DFT results

formula  space group  system  method  remark  ⁷Li isotropic hyperfine coupling constant [MHz]  ⁷Li dipolar hyperfine coupling T (A∥ = a_iso + 2T) [MHz]  nuclear quadrupole coupling constant of lithium-7 [MHz]  integrated spin magnetization in the atom's Voronoi volume [electrons]
monoclinic ZrO2  P2_1/c  substitutional Li impurity at the Zr site (LiZr), charge -2, spin 1/2, about C1 symmetry, nucleus: Li with 5 O at 1.93 to 2.29 Å, part of the defect, 2.18 Å from the atom with the most spin  hybrid DFT (HSE06)  this charge is never the stable one  -1.72  2.20  -0.08  -0.003